First-principles data

When CoPt6Rh2Sc3 (C2/m) is calculated with HISS (remark: doubtful), the energy of mixing from ScRhPt2 and ScCoPt2 in the P4/mmm structure is -33.60 meV/atom.